Simulation summary

[PET-OMat-S (machine-learned potential)] NaSbTe2 [Amm2], P1 ordered phase, 50% dissimilar pairs: formation enthalpy = -0.5 eV atom⁻¹
[DFT-LDA] Au3InSn2 [P6/mmm] (remark: doubtful: it includes the strain energy of another functional's geometry): formation enthalpy = 0.0 eV atom⁻¹
[BEEF-vdW] SrCaMgGa7 [P-4m2] (remark: doubtful: it includes the strain energy of another functional's geometry): formation enthalpy = -0.4 eV atom⁻¹
[vdW-DF-C09] Ca2SiTe4 [P21/m] (remark: doubtful: it includes the strain energy of another functional's geometry): formation enthalpy = -0.9 eV atom⁻¹
[PET-OMat-S (machine-learned potential)] MgCoSn [P4/nmm]: formation enthalpy = -0.1 eV atom⁻¹
[BEEF-vdW] BaNa2GeSSe3 [P1] (remark: doubtful: it includes the strain energy of another functional's geometry): formation enthalpy = -1.2 eV atom⁻¹
[hybrid DFT (HSE06)] Ba2PbBi2 [Cmc21]: formation enthalpy = -0.8 eV atom⁻¹
[DFT (r2SCAN)] B2Al10AsP7Sb4 [Cm]: formation enthalpy = -0.3 eV atom⁻¹